## Zr6MnSn2 (P-62m), neutral Zr vacancy (14-fold site), 27-atom cell
HSE results
D(E) averaged from about 0.4 eV below to about 0.4 eV above E_F: 0.689 states/eV per atom

## Ag2HfCl6, sheet
LDA results
electron affinity (EA): 4.69 eV

## KLaTi2O6 (C2/m, monoclinic), Vac_{O}^{×} center (2-fold site), 30-atom cell, μ_i = μ_i(pure element)
GGA-PBEsol results
formation energy: 5.91 eV

## (110)-oriented NbCuAl surface (I4mm, tetragonal), film 16.2 angstroms in thickness
HSE results
remark: doubtful: it includes the strain energy of another functional's geometry
surface energy σ: 1.93 J m-2

## TiMo3Se5Te3 (P1, triclinic), Se_{i}^{×} center, 24-atom cell, μ_i = μ_i(pure element)
LDA results
remark: doubtful: it includes the strain energy of another functional's geometry
formation energy: 1.07 eV

## (100)-oriented Cs2PbF2Cl2 surface (I4/mmm, tetragonal), film 12.2 angstroms in thickness
LDA results
VBM depth below vacuum: 5.27 eV

## SrAg7Zn5 (C2)
r²SCAN+SOC results
D(E) averaged from about 0.4 eV below to about 0.4 eV above E_F: 0.325 states/eV per atom

## Mn2Fe4PdNi5 (P2/m, monoclinic), Re_{Mn} center, 1 out of 4
GGA-PBEsol results
D(E) averaged from about 0.4 eV below to about 0.4 eV above E_F: 0.973 states/eV per atom
near-E_F spin polarization: -5.80 %
net μ_spin per cell: 33 μ_B
largest atomic spin magnetic moment: 2.991 μ_B

## RuPd3Ni2 (P2/m, monoclinic)
GGA-PBEsol results
remark: doubtful: it relaxed to a cell whose proportions differ from the given one's by over 8%
bulk modulus: 229 GPa

## (010)-oriented Au4CuGa surface (Cmmm, orthorhombic), film 5.4 angstroms in thickness
HSE results
calculated band gap: 0.00 eV

## SnSi3CGe3 (Pmm2, orthorhombic), Al_{Si} center (next to 2 C), Al doping level: 8.33%
GGA-PBEsol results
D(E) averaged from about 0.4 eV below to about 0.4 eV above E_F: 0.176 states/eV per atom

## Ta3Mo2 (I4/mmm, tetragonal)
EAM (force field) results
volume: 17.0 Å^3/atom

## copper(II) metasilicate (Pmma, orthorhombic), C_{O} center (2-fold site), 1 out of 24
GGA-PBEsol results
remark: not the ground state; doubtful: it includes the strain energy of another functional's geometry
substitution energy: 7.02 eV

## Cd5ZnS4Te2 (Pmm2)
r²SCAN results
effective mass of electrons: 0.13 m₀

## (11-20)-oriented ordered Ca2NBr0.5I0.5 surface (R-3m, rhombohedral), film 3.7 angstroms in thickness
HSE results
electron affinity (EA): 1.69 eV

## (010)-oriented SrMgH4 surface (Cmc21, orthorhombic), film 6.6 angstroms in thickness
MACE-MPA-0 (machine-learned potential) results
surface energy σ: 0.46 J m-2

## pyrite-type iridium dioxide, N_{O} center, 1 out of 16
GGA-PBEsol results
D(E) averaged from about 0.4 eV below to about 0.4 eV above E_F: 0.547 states/eV per atom

## (100)-oriented ordered Mg0.4Cd0.6S0.8Se0.2 surface (Imm2, orthorhombic), film 8.2 angstroms in thickness
HSE results
VBM depth below vacuum: 6.74 eV

## Ti2IrGe2 (P4/mnc), (100) surface, 12.8 Å film
GGA-PBEsol results
D(E) averaged from about 0.2 eV below to about 0.2 eV above E_F: 0.641 states/eV per atom

## ordered CdS0.4Se0.2Te0.4 (Cm, monoclinic)
HSE results
calculated max. energy gap near E_F: 1.285 eV
calculated HOMO-LUMO gap: 1.285 eV

## SnGeTe2S2 (C2)
HSE results
calculated band gap: 1.73 eV

## ZrNb3C2N2 (P4/mmm, tetragonal)
PET-OMat-S (machine-learned potential) results
volume: 11.6 Å^3/atom

## BiSb3SeTe5 (Cm, monoclinic)
r²SCAN+D4 results
direction-averaged hole mass m_h (harmonic mean): 0.109 m₀

## (010)-oriented VIr5 surface (Cmmm, orthorhombic), film 11.4 angstroms in thickness
r²SCAN results
average nearest-neighbor distance: 2.596 Å
separation of the film's two opposite outermost atomic planes: 9.282 Å
separation of the closest pair of atoms: 2.536 Å